Computed values

## strontium iridium oxide Sr5Ir16O32 (Cm, No. 8)
r2SCAN results
remark: the magnetic order is undecided
max. atomic moment: 0.22 μB
magnetisation μ0M: 0.00 T
magnitude of the spin polarization at the Fermi level: 3 %
energy by which FM order is favored over the best competing order: 0.0 meV per magnetic atom

## bismuth scandium sulfide BiSc3S6 (Ia-3, No. 206), (111) slab
r2SCAN results
γ_surf: 0.42 J/m²

## GaRh12Sb11Se12 (P3), (20-21) surface
r2SCAN+rVV10 results
γ_surf: 1.33 J/m²

## sodium scandium indium selenide Na2ScInSe4 (P2/m, No. 10)
r2SCAN results
E_form: -1.41 eV atom⁻¹

## intermetallic V4CoNi3Cu4 (P-1, No. 2)
r2SCAN results
E_form: -0.07 eV atom⁻¹

## CaCu16Be7SnSi7Te32 (P-42m, No. 111)
HSEsol results
ρ: 5.67 g/cm3
E_compound − E_competing phases: 44 meV per atom

## (10-1) La3GeTe2 surface (C2/m, No. 12)
r2SCAN+rVV10 results
γ_surf: 0.68 J/m²

## Na7O3(OH) (P4/nmm, No. 129)
r2SCAN+rVV10 results
volume per atom: 13.4 Å^3/atom

## AgMgPS4 (Pna21, No. 33)
r2SCAN+rVV10 results
ρ: 3.23 g/cm3
E_compound − E_competing phases: 36 meV per atom
atomization energy per atom: 3.63 eV atom⁻¹

## lutetium scandium tungsten nitride Lu2Sc4WN8 (Imm2, No. 44), (101) slab
r2SCAN results
γ_surf: 1.20 J/m²

## Li2MoO4 (I-42d)
r2SCAN results
total magnetic moment per atom: 0.00 μB per atom

## V2Ru3Ir3 (P-6m2), (10-10) surface
r2SCAN results
γ_surf: 2.76 J/m²

## cubic yttrium oxide (Ia-3, No. 206)
r2SCAN+rVV10 results
ρ: 5.06 g/cm3
E_compound − E_competing phases: -544 meV per atom
atomization energy per atom: 7.37 eV atom⁻¹
experimental value: density = 5.01 g/cm³ (298 K), cohesive energy = 6.92 eV per atom

## Ba2CaZrH2O4 (P4/mbm, No. 127)
an estimate of Ce³⁺'s light (r2SCAN+U ΔSCF and a learned potential's force constants, scaled to measurement) results
est. Ce(III) 5d-to-4f transition energy in emission: 0.78 eV

## lithium titanium oxide Li11Ti5O16 (P-1, No. 2)
r2SCAN results
ρ: 3.39 g/cm3
E_compound − E_competing phases: 34 meV per atom
atomization energy per atom: 5.45 eV atom⁻¹

## Sr2ScW2N6 (I4/mmm)
r2SCAN results
modulus of rigidity: 78 GPa
Young's modulus: 202 GPa